We ran r2SCAN on orthorhombic InPt₄Sc₃ (space group Pmma, #51) and found that its mean Bader charge on scandium atoms is 1.69 e, its mean Bader charge on platinum atoms is -1.44 e and its mean Bader charge on indium atoms is 0.68 e. When triclinic C₁₁H₁₆N₂O₂S (space group P-1, #2) is calculated with r2SCAN+rVV10, the shortest C–H distance is 1.08 Å, the nearest-neighbour C–C distance is 1.39 Å, the shortest C–N distance is 1.40 Å and the shortest O–S distance is 1.44 Å. We ran r2SCAN on tetragonal CdTlNaF₆ (space group P4₂nm, #102) and found that its shortest Tl–F distance is 2.17 Å, its shortest Cd–F distance is 2.21 Å and its shortest Na–F distance is 2.25 Å. When orthorhombic Au₅CaGe₂ (space group Immm, #71) is calculated with r2SCAN, the reflectance at 450 nm is 48 %, the reflectance at 550 nm is 60 %, the reflectance at 633 nm is 62 % and the reflectance at 650 nm is 61 %. When cubic Rh₇La₄Sb₆ (space group Im-3m, #229) is calculated with r2SCAN, the mean Bader charge on lanthanum atoms is 1.54 e, the mean Bader charge on rhodium atoms is -0.66 e and the mean Bader charge on antimony atoms is -0.26 e. When trigonal Ag₃Pt₂Sc₄ (space group P-3m1, #164) is calculated with r2SCAN, the ε_2^inter(0.5 eV) is 76, the ε_2^inter(0.75 eV) is 69, the ε_2^inter(1 eV) is 43, the ε_2^inter(1.25 eV) is 25, the ε_2^inter(1.5 eV) is 19 and the ε_2^inter(2 eV) is 11. We ran r2SCAN on A15 Nb₃Sb and found that its nearest-neighbour Nb–Nb distance is 2.64 Å and its shortest Nb–Sb distance is 2.95 Å. When rhombohedral ScAuBa₂O₆ (space group R-3m, #166) is calculated with r2SCAN, the bandgap pressure coefficient α_P is 32.5 meV/GPa, the calculated ∂E_g/∂(ln V) is -3.86 eV, the calculated hydrostatic deformation potential of the lowest direct gap (dE/d ln V) is -3.78 eV and the bulk modulus is 119 GPa. When Mg2Pd3Hg (space group Cmmm) is calculated with r2SCAN, the mean imaginary dielectric constant ε₂ due to interband transitions at wavelengths of 800 to 2500 nm is 33. When orthorhombic BiCa₅ (space group Cmmm, #65) is calculated with r2SCAN, the optical dielectric constant (real part, 633 nm) is -2.6 and the dielectric loss factor ε″ at 633 nm wavelength is 11. When mohrite ((NH₄)₂Fe(SO₄)₂·6H₂O) is calculated with r2SCAN+U+rVV10, the calculated VBM–CBM gap is 3.46 eV. When orthorhombic PdSr₂Ba (space group Pnna, #52) is calculated with r2SCAN, the DOS at the Fermi level is 0.44 per eV per atom. When cubic ordered RhGa₀.₅Al₀.₅ (space group Fm-3m, #225) is calculated with r2SCAN, the volume is 13.3 Å3/atom. When tetragonal AlPdBa (space group P4/nmm, #129) is calculated with r2SCAN+rVV10, the single-crystal elastic constant C11 is 58.7 GPa, the single-crystal elastic constant C12 is 19.4 GPa, the single-crystal elastic constant C13 is 12.8 GPa, the single-crystal elastic constant C33 is 12.8 GPa, the single-crystal elastic constant C44 is 13.2 GPa and the single-crystal elastic constant C66 is 9.2 GPa. When C15H16O4 (space group P21) is calculated with r2SCAN+rVV10, the mean Bader basin volume V_Bader of C is 9.4 Å^3, the mean Bader basin volume V_Bader of H is 6.5 Å^3 and the mean Bader basin volume V_Bader of O is 15.9 Å^3. We ran r2SCAN on BaF3 (space group Pmmn) and found that its hole mass along the b-axis is 3.3 m_e, its c-axis hole mass m_h,c is 3.8 m_e and its hole effective mass along the a axis is 9.5 m_e.